r2SCAN meta-GGA gives the (10-11) surface of Fe2Co2Ge (space group R-3m) a vacuum work function of 4.47 eV. r2SCAN meta-GGA predicts that the (110) surface of Heusler Co2MnSb (space group Fm-3m) has a vacuum work function of 4.36 eV. r2SCAN meta-GGA predicts that the (331) face of C15 LaRh<sub>2</sub> (space group Fd-3m) has a vacuum work function of 3.24 eV. r2SCAN meta-GGA gives the (116) surface of TiMn2Ga5 (space group I4/mmm) a vacuum work function of 4.32 eV. r2SCAN meta-GGA predicts that the (10-1) surface of Fe8Co2Cu (space group C2/m) has a vacuum work function of 4.55 eV. r2SCAN meta-GGA gives the (10-12) face of GdZnIn intermetallic (space group P6<sub>3</sub>/mmc) a vacuum work function of 3.66 eV. r2SCAN meta-GGA predicts that the (110) face of cubic perovskite SrNbO<sub>3</sub> (space group Pm-3m) has a vacuum work function of 2.86 eV. r2SCAN meta-GGA predicts that the (100) surface of Zr3TaSi2 (space group Fmm2) has a vacuum work function of 4.30 eV. r2SCAN meta-GGA predicts that the (310) surface of V3O5 (space group P2/c) has a vacuum work function of 4.45 eV. r2SCAN meta-GGA predicts that the (112) surface of TiAl2Si (space group I4/mmm) has a vacuum work function of 4.26 eV. DFT (PBEsol) predicts that the (011) face of CoIn<sub>2</sub> intermetallic (space group Fddd) (spin-paired calculation) has a vacuum work function of 4.25 eV. r2SCAN meta-GGA gives the (110) face of manganese gallium silicide (MnGaSi) (space group P4/nmm) a vacuum work function of 4.09 eV. r2SCAN meta-GGA gives the (104) face of Sc<sub>4</sub>AuAl<sub>3</sub> intermetallic (space group P4/mmm) a vacuum work function of 3.75 eV. r2SCAN+rVV10 gives the (100) face of calcium platinum antimonide (CaPtSb) (space group Pnma) a vacuum work function of 2.49 eV. r2SCAN meta-GGA gives the (150) surface of Mn2CoAl2B2 (space group Cmmm) a vacuum work function of 5.09 eV. r2SCAN meta-GGA gives the (110) face of D022 TiAl<sub>3</sub> a vacuum work function of 4.18 eV.